Simulation summary

DFT (r2SCAN) gives substitutional Sc on the Si site complexed with substitutional P on the Si site (ScSi–PSi) in 4H-SiC (4H polytype, 0 charge state, Si site with 4 C neighbors at 1.88–1.89 Å) an atoms-in-molecules (AIM) charge of one silicon atom 3.5 Å from the defect's center of 2.74 e, an atoms-in-molecules (AIM) charge of one carbon atom 3.5 Å from the defect's center of -2.65 e, an atoms-in-molecules (AIM) charge of one silicon atom 4.0 Å from the defect's center of 2.72 e, an average net Bader charge of 2 silicon atoms at a distance of 4.1 Å from the defect centre of 2.74 e, an atoms-in-molecules (AIM) charge of one silicon atom 4.6 Å from the defect's center of 2.75 e and an atoms-in-molecules (AIM) charge of one silicon atom 4.7 Å from the defect's center of 2.75 e.
r2SCAN on r2SCAN+rVV10 geometries gives a Si atom (in C6H18ClSb2Si2; bonded to 3 C and Sb; one of 2 alike) of the adsorbed product of the step O-SbCl2* + Sb(SiMe3)3 → O-SbCl(Sb(SiMe3)2)* + SiMe3Cl (earlier: SbCl3 binds at O-H and loses Cl as HCl) on hydroxylated α-cristobalite SiO2(101) (single silanols, 4.9 OH/nm²) (adsorption density 0.61 nm⁻²) (remark: the product may have lower forms; less sure, as electrons probably drifted into a level that the hole pulls down) a net Bader charge of the core-ionized silicon atom, core-hole charge included of 1.28 e and an adsorbate's uptake of Bader electrons in response to core ionisation (overstates the charge transfer) of 0.09.